DFT results

We ran LDA on monoclinic Zr5TiN6 (C2/m, monoclinic) (+3% uniaxial strain along [001]) and found that its mean atomic volume is 11.3 Å3/atom.

We ran r2SCAN on tetragonal Zn4ZrSb2As2 (P4/mmm, tetragonal) (+1.5% biaxial strain in the (001) plane) and found that its DOS near E_F (about ±0.2 eV) is 0.269 states/eV per atom and its mean biaxial stress (tension positive) is 1.517 GPa.